Simulation summary

compound & symmetry & theory & DOS near EF (about ±0.4 eV) [states/eV per atom] \\
\hline
Fr3RbAg4 & Pmmm, orthorhombic & DFT-PBEsol & 0.097 \\